DFT results

With DFT-r2SCAN, we obtain for an In atom (bonded to 5 O; to 6 O without the defect; 2.52 Å from the defect) at an O vacancy (charge +2; the missing O was bonded to 1 In and 2 Ga; nearest metals Ga at 1.7 Å, Ga at 2.3 Å, In at 2.5 Å, Ga at 3.0 Å and Ga at 3.2 Å) in non-crystalline In-Ga oxide of metal composition In:Ga = 1:5 (remark: not checked against measurements; a learned potential made the glass; without the cell's charged background, about 0.2 eV higher per unit of positive charge; with the core hole its sign may differ) an In 1s binding energy shift without final-state effects, relative to the In average in the defect-free film of 0.53 eV and an In 1s binding energy shift in the initial-state approximation, relative to the same atom without the defect of 0.36 eV. Calculations on an In atom (bonded to 5 O; 2.62 Å from the defect) at interstitial H (charge +1; as a hydroxyl; nearest metals Zn at 2.4 Å, Zn at 2.4 Å, Zn at 2.6 Å, Zn at 2.6 Å and In at 2.6 Å) in amorphous In-Zn oxide (In:Zn = 1:3) with DFT-r2SCAN (remark: not checked against measurements; a learned potential made the glass; without the cell's charged background, about 0.2 eV higher per unit of positive charge; with the core hole its sign may differ) yield an In 1s binding energy shift without final-state effects, relative to the In average in the defect-free film of 0.45 eV and an In 1s binding energy shift in the initial-state approximation, relative to the same atom without the defect of 0.29 eV. With DFT-r2SCAN, we obtain for an In atom (neighbours O at 2.05, 2.08, 2.16, 2.22 and 2.24 Å; nearest metal Ga at 3.12 Å) in non-crystalline In-Ga oxide of metal composition In:Ga = 2:1 (defect-free quenched configuration #5) (remark: not checked against measurements; a learned potential made the glass) an In 1s binding energy shift without final-state effects, relative to the In average in the defect-free film of 0.23 eV. With DFT-r2SCAN, we obtain for an In atom (bonded to 6 O; 3.69 Å from the defect) at an O vacancy holding one H (charge -1; as H on metal; the missing O was bonded to 2 In and 1 Ga; nearest metals In at 2.0 Å, Ga at 2.2 Å, In at 2.3 Å, In at 3.4 Å and Ga at 3.6 Å) in amorphous In-Ga-Zn oxide (In:Ga:Zn = 3:1:1) (remark: not checked against measurements; a learned potential made the glass; metals trap two of the electrons, and in HSE06 such forms are almost never as stable as charge +1; without the cell's charged background, about 0.2 eV higher per unit of positive charge; with the core hole its sign may differ) an In 1s binding energy shift without final-state effects, relative to the In average in the defect-free film of -0.43 eV and an In 1s binding energy shift in the initial-state approximation, relative to the same atom without the defect of -0.11 eV. With DFT-r2SCAN, we obtain for an In atom (bonded to 6 O and 1 H; to 6 O without the defect; 2.35 Å from the defect) at interstitial H (charge -1; as H on metal; nearest metals Zn at 1.6 Å, In at 2.4 Å, Ga at 2.9 Å, In at 3.0 Å and In at 3.0 Å) in a-In–Ga–Zn–O with cation ratio In:Ga:Zn = 4:1:1 (remark: not checked against measurements; a learned potential made the glass; usually not the lowest form at this charge; without the cell's charged background, about 0.2 eV higher per unit of positive charge; with the core hole its sign may differ) an In 1s binding energy shift without final-state effects, relative to the In average in the defect-free film of -0.18 eV and an In 1s binding energy shift in the initial-state approximation, relative to the same atom without the defect of -0.17 eV. With DFT-r2SCAN, we obtain for an In atom (with a share of the trapped electrons; neighbours O at 2.14, 2.27, 2.34 and 2.42 Å; nearest metal Zn at 2.84 Å; 1.57 Å from the defect) at an O vacancy with one H 2.5 Å away (charge -1; as H on metal; the missing O was bonded to 2 In and 2 Zn; the metals nearest to the vacant site are In at 1.6 Å, In at 1.9 Å, In at 2.5 Å, Zn at 2.5 Å and Zn at 2.8 Å) in a-In–Ga–Zn–O with cation ratio In:Ga:Zn = 5:1:6 (remark: not checked against measurements; a learned potential made the glass; it may ionize in a larger cell; metals trap two of the electrons, and in HSE06 such forms are almost never as stable as charge +1; includes a lasting rearrangement of the glass; without the cell's charged background, about 0.2 eV higher per unit of positive charge; with the core hole its sign may differ) an In 1s binding energy shift without final-state effects, relative to the In average in the defect-free film of 0.63 eV and an In 1s binding energy shift in the initial-state approximation, relative to the same atom without the defect of 0.46 eV. Calculations on an In atom (bonded to 6 O; to 5 O without the defect; 3.75 Å from the defect) at interstitial H (charge -1; as H on metal; nearest metals Zn at 1.6 Å, Ga at 1.8 Å, Zn at 2.9 Å, Ga at 3.0 Å and Ga at 3.3 Å) in a-In–Ga–Zn–O with cation ratio In:Ga:Zn = 1:1:2 with DFT-r2SCAN (remark: not checked against measurements; a learned potential made the glass; usually not the lowest form at this charge; includes a lasting rearrangement of the glass; without the cell's charged background, about 0.2 eV higher per unit of positive charge; with the core hole its sign may differ) yield an In 1s binding energy shift without final-state effects, relative to the In average in the defect-free film of -0.45 eV and an In 1s binding energy shift in the initial-state approximation, relative to the same atom without the defect of -0.78 eV. Calculations on an In atom (bonded to 6 O; 3.85 Å from the defect) at an O vacancy with one H 2.6 Å away (charge -1; as H on metal; the missing O was bonded to 2 In and 2 Zn; the metals nearest to the vacant site are Zn at 1.6 Å, In at 1.9 Å, In at 2.1 Å, Zn at 2.5 Å and Zn at 3.5 Å) in a-In–Ga–Zn–O with cation ratio In:Ga:Zn = 2:1:1 with DFT-r2SCAN (remark: not checked against measurements; a learned potential made the glass; metals trap two of the electrons, and in HSE06 such forms are almost never as stable as charge +1; without the cell's charged background, about 0.2 eV higher per unit of positive charge; with the core hole its sign may differ) yield an In 1s binding energy shift without final-state effects, relative to the In average in the defect-free film of -0.01 eV and an In 1s binding energy shift in the initial-state approximation, relative to the same atom without the defect of 0.10 eV.